Simulation summary

ωB97M-V//PBE0-D3(BJ) run on the gas-phase reaction PtF5 → PtF4 + F (remark: not checked against measurements; unsure, as CCSD(T) disagrees; spin-orbit coupling is treated only roughly) finished: bond dissociation energy at 298 K (as an enthalpy) = 125.5 kJ/mol, reaction Gibbs free energy at 298 K and 1 bar = 87 kJ/mol, reaction Gibbs free energy at 500 K and 1 bar = 60 kJ/mol, reaction Gibbs free energy at 700 K and 1 bar = 33 kJ/mol
transition-state theory on RPBE with r2SCAN+rVV10's prefactor run on a single Ru adatom on W(110) with Sb in a quarter of its top layer (remark: not checked against measurements; the adatom is metastable, as it's lower once it enters or rearranges the surface; the adatom is partly embedded, or the surface buckles under it; the added element's arrangement is assumed; the prefactor is assumed, and may be tenfold off) finished: site-exchange rate per path with a top-layer atom, 25 °C = 2.1e+10 s⁻¹, site-exchange rate per path with a top-layer atom, 100 °C = 5.5e+10 s⁻¹
CCSD(T)//ωB97X-D3(BJ) run on e + MnOF → O + MnF+ + 2e (dissociative ionization, gas phase) (remark: not checked against measurements) finished: Eth (thermochemical, 0 K) = 12.02 eV
r2SCAN+rVV10 run on SiCl4 on Ru(0001)-(1×1)-H with H in fcc hollow sites, associative (non-dissociative) adsorption at 0.99 nm⁻² finished: net charge of the adsorbed species by Bader partitioning = -0.01 e, Δφ upon adsorption = -0.10 eV
RPBE-D3//r2SCAN+rVV10 run on MeOH adsorbed on chlorinated monoclinic HfO2(-111), with 2.3 terminal Cl and 6.9 bridging Cl per nm², associative (non-dissociative) adsorption at 0.76 nm⁻² (remark: not checked against measurements) finished: adsorption energy, negative when adsorption is favourable = -0.27 eV
r2SCAN+rVV10 run on one He atom on free-standing graphene with a ten-atom hole (two fused rings) whose 8 rim atoms each carry one H, in its physisorption well finished: distance d from the membrane midplane = 1.98 Å, lateral offset from the center of the defect = 0.05 Å, Bader charge q on the He atom = 0.00 e, smallest separation between the guest helium and any hydrogen atom of the host sheet = 2.90 Å, smallest separation between the guest helium and any carbon atom of the host sheet = 3.67 Å, greatest distance by which a membrane atom is displaced = 0.04 Å
transition-state theory on optB88-vdW//r2SCAN+rVV10 run on bare TiN(100), reaction [C2H3O2]* + Zr(NMe2)4 → NMe2* + [C2H3O2]Zr(NMe2)3* (Zr(NMe2)4 = tetrakis(dimethylamido)zirconium) at a full inhibitor layer of acetic acid (bound by AcOH → C2H3O2* + ½ H2; 5.6 per nm²), 1.78 nm² cell, gas at 10 Pa (remark: not checked against measurements; a higher saddle may lie on the way; an unconfirmed saddle; with estimated vibrations) finished: log10 of the reverse rate constant in s⁻¹ at 250 °C = 1.1
r2SCAN+rVV10 run on Mo (110), bare, reaction MoO2Br2 → MoO2Br* + Br* at a full inhibitor layer of acetic acid (bound by AcOH → C2H3O* + O* + ½ H2; 3.9 per nm²), less one molecule per cell,, supercell area of 1.54 nm² (remark: an unconfirmed saddle) finished: qB(reacting Br, TS) from Bader charge analysis = -0.53 e
HSE06 (partly with r2SCAN force constants) + T-matrix and Boltzmann transport run on beta-trisilicon tetranitride in No. 176, Zn at an interstitial site, q = +2, n_def = 1 × 10²⁰ cm⁻³, no scattering by free carriers (remark: the same calculation in r2SCAN missed its lab check on dopants that give free carriers; the defect's scattering is probably a little low; this method makes the pure crystal's conductivity far too high; rough, as an atom is too loosely held to be harmonic) finished: in-plane (⊥ c) lattice thermal conductivity at room temperature = 91.1 W m-1 K-1, κph(300 K) along c = 202 W m-1 K-1
RPBE run on NiSi2 (nickel disilicide) in No. 225, In-on-Ni substitution (remark: not checked against measurements) finished: relaxation volume = 27.4 Å^3, strain derivative of the formation energy under tensile biaxial strain in the (001) plane = -137 meV/%, strain derivative of the defect formation energy under uniaxial tension along [100] = -40 meV/%
HSE06 run on amorphous Ga-Zn oxide (Ga:Zn = 5:1), O vacancy holding one H (charge 0; as H on metal; the missing O was bonded to 3 Ga; nearest metals Ga at 1.7 Å, Ga at 1.9 Å, Ga at 2.1 Å, Ga at 3.4 Å and Ga at 3.5 Å) (remark: not checked against measurements; a learned potential made the glass; it may ionize in a larger cell) finished: energy of charge state q minus the mean energy of states q−1 and q+1 (q is never stable when positive) = 0.84 eV
HSE06 ΔSCF on r2SCAN+rVV10 geometries run on bare anatase TiO2(101), surface O atom (bonded to 3 Ti; 0.6 Å below the surface's top heavy atom; one of 6 alike) finished: binding energy Eb of the oxygen 1s level with respect to the vacuum level on a scale anchored to one measured peak = 536.00 eV, O 1s chemical shift referenced to the substrate's own O 1s line = 0.36 eV
ωB97M-V//ωB97X-D3(BJ) run on gas-phase dissociative ionization e⁻ + SnCl2(NEtMe) → SnCl2 + NEtMe⁺ (rearranged) + 2 e⁻ (remark: not checked against measurements) finished: Eth (thermochemical, 0 K) = 6.22 eV
DD-RSH-CAM run on 4H-carborundum, Ir-on-C substitution, substitutional site 2a, coordination number 4 with Si ligands, mean bond length at the site 1.89 Å (remark: spin-orbit coupling matters here, and is left out; less sure for a partly filled d or f shell) finished: charge-state transition level (+1/−1) referenced to the VBM = 2.69 eV, charge-state transition level (+1/−1) under the CBM = 0.65 eV
ωB97M-V//ωB97X-D3(BJ) run on gas-phase dissociation AlCl3(C2H4)⁺ (in loosely held pieces) → AlCl3⁺ + C2H4 (remark: not checked against measurements; DFT may falsely share the charge between the ion's pieces) finished: energy change on dissociation at 0 K = 1.86 eV
harmonic transition-state theory on r2SCAN+rVV10//rev-vdW-DF2 run on reaction Ir(MeCp)(chd)* + O* → Ir(cyclo[CH2CHCHCHCHCH])(MeCp)* + OH* on Ir(211), chd: 1,3-cyclohexadiene (remark: the same calculation in rev-vdW-DF2 missed its lab check on barriers; a pose with a barely broken bond is lower; a much lower path may exist) finished: log10 of the reverse rate coefficient in s⁻¹ per surface site at 300 °C, for unit coverages of the reacting species = -12.4
HSE06-D3//r2SCAN+rVV10 run on imidazole adsorbed on amorphous SiO2 with 2.1 OSiMe3 and 2.1 OH per nm², coverage 0.69 per nm², intact (remark: not checked against measurements; distant slab atoms move, so it may depend on the cell's size; one small patch, and a learned potential made the glass; the surface is metastable, as it has a lower form) finished: adsorption energy, negative when adsorption is favourable = -0.85 eV
ωB97M-V//ωB97X-D3(BJ) run on gaseous Ta(NEt)Br2, name: dibromo(ethylimido)tantalum (remark: not checked against measurements) finished: AIE = 7.70 eV
r2SCAN run on non-crystalline InGaZnO4, O atom (bonded to 2 In and 2 Ga; 3.39 Å from the defect) at interstitial H (charge +1; as a hydroxyl; nearest metals Zn at 2.5 Å, Ga at 2.5 Å, In at 2.6 Å, Zn at 2.6 Å and In at 2.9 Å) (remark: such values missed their lab check; a learned potential made the glass; includes a lasting rearrangement of the glass) finished: oxygen-17 quadrupolar coupling C_Q = 1.49 MHz, η (EFG) = 0.10
r2SCAN run on F_O in amorphous In-Ga-Zn-O (In:Ga:Zn = 5:1:3), charge +1, as a fluoride ion, with F bonded to In at 2.19 Å, In at 2.22 Å, Zn at 2.23 Å (remark: a learned potential made the glass) finished: highest harmonic vibrational frequency of the defect atoms (host fixed) = 361 cm-1, atoms-in-molecules (AIM) charge on that fluorine atom = -0.79 e
LAK + Boltzmann transport with a constant mean free path run on Hf6NiSb2 in No. 189, r2SCAN-relaxed structure (remark: not checked against measurements) finished: three-axis-averaged transverse orbital Δρ/ρ(0) at Bℓ = 100 T nm (ℓ the mean free path) = 1.2 %, three-axis-averaged transverse orbital Δρ/ρ(0) at Bℓ = 1000 T nm (ℓ the mean free path) = 43 %, longitudinal orbital MR ratio [ρ(B) − ρ(0)]/ρ(0) at Bℓ = 100 T nm, three-axis mean = 0.55 %, longitudinal orbital MR ratio [ρ(B) − ρ(0)]/ρ(0) at Bℓ = 1000 T nm, three-axis mean = 23 %
transition-state theory on r2SCAN+rVV10 run on H-passivated Si(110), reaction SiH4(g) + H* → SiH3* + H2(g) (exchange with a surface group; the molecule's Si atom gives one of its own H atoms to the leaving group, and takes the surface's) at a surface Si atom, surface supercell of 1.25 nm² (remark: not checked against measurements) finished: lg(r/s⁻¹) per free surface site, gas → TS, 1 Torr, 400 °C = -11.0, lg(r/s⁻¹) per free surface site, gas → TS, 1 Torr, 600 °C = -7.0, lg(r/s⁻¹) per free surface site, gas → TS, 1 Torr, 800 °C = -4.5, lg(r/s⁻¹) per free surface site, gas → TS, 1 Torr, 1000 °C = -2.8
scalar-relativistic r2SCAN run on neutral Cl atom interacting with a neutral Ba atom in vacuum, screened-to-unscreened ratio of the internuclear potential, for the lowest state found (remark: not checked against measurements) finished: V(r)/[Z₁Z₂e²/(4πε₀r)] at a separation of 2 Å = -7.67e-05, V(r)/[Z₁Z₂e²/(4πε₀r)] at a separation of 2.2 Å = -0.000538
PBEsol ΔSCF on r2SCAN+rVV10 geometries run on bare NiAl(110), C atom (bonded to 2 H, C and S) of intact adsorbed BuSH, coverage 1.08 per nm² (remark: not checked against measurements) finished: core-level C 1s binding-energy shift (relative to C bonded to 2 H, C and S in gaseous BuSH, after adding the adsorbate-free surface's work function) = -1.28 eV